LuNi₄Cu₅Zn₂ (space group P4/mbm); DFT (PBE); largest single-site spin moment (m_max) 0.000 Bohr magnetons
Na₃NiSb₂ (space group Ibam); DFT (PBE); largest single-site spin moment (m_max) 0.000 Bohr magnetons